crystal; symmetry; system; functional; remark; E_f [eV/atom]
perovskite LuGaO3; Pnma; -; DFT (LDA); doubtful: it includes the strain energy of another functional's geometry; -3.04
C4V3W; No. 42; -; DFT-r2SCAN; -; -0.19
ordered AlAs0.375P0.125Sb0.5; No. 5; -; DFT-HSE06; -; -0.45
MoTa3W2; No. 10; -; optB88-vdW; doubtful: it includes the strain energy of another functional's geometry; -0.06
In2S2SeSi; No. 2; sheet, 1 monolayer; rVV10; -; -0.42
Mo4Se10Ta; No. 1; -; MS1; doubtful: it includes the strain energy of another functional's geometry; -0.65
Li2TiTeO6; R3; -; DFT-PBEsol; -; -2.03
Ba2Sb2Zn; No. 36; -; PET-OMat-S (machine-learned potential); -; -0.82
La8P4SSe2; No. 12; -; PET-OMat-S (machine-learned potential); -; -1.70
Ti2CF2; P-3m1; sheet, 1 layer; HSE06+D3(BJ); doubtful: it includes the strain energy of another functional's geometry; -2.21
double perovskite La2NiO6Ru; -; -; r²SCAN+rVV10; doubtful: it includes the strain energy of another functional's geometry; -2.57
Mg3Al2SiO8; Cm; -; TPSS; doubtful: it includes the strain energy of another functional's geometry; -2.78
NiRu7; No. 187; -; DFT-PBEsol; -; 0.06
Ag12InSn2; I4/m; -; SCAN+rVV10; doubtful: it includes the strain energy of another functional's geometry; 0.00
TiMo5PtAl; Pmm2; -; DFT-r2SCAN; -; -0.26
CuMg4Pt5; No. 123; -; DFT-r2SCAN; -; -0.76